First-principles data

According to DFT-HSE06, substitutional Au on the Si site (Au_Si) in 4H-SiC (4H polytype, charge -1, spin 1, on the hexagonal site of Si, about Cs symmetry, nucleus: Si with 4 C at 1.83 to 1.89 Å, 3.16 Å from the atom with the most spin, mean of 2 alike) (remark: the ground state is unsure; the isotropic part lacks core polarization) has a Fermi-contact hyperfine coupling a for silicon-29 of 9.10 MHz and a ²⁹Si anisotropic hyperfine parameter b (with A∥ = a + 2b) of 0.20 MHz.

At the PBEsol on HSE06 geometries level, an Au–Bi defect pair (Au_Si–Bi_Si) in diamond cubic Si [Fd-3m, #227] (charge +1, spin 3/2, about C3v symmetry, nucleus: Si with 4 Si at 2.35 to 2.36 Å, 5.69 Å from the atom with the most spin, mean of 3 alike) (remark: the ground state is unsure; not a gapped ground state in this method; the isotropic part lacks core polarization) shows a Fermi-contact hyperfine coupling a for silicon-29 of -5.86 MHz and a ²⁹Si anisotropic hyperfine parameter b (with A∥ = a + 2b) of -1.59 MHz.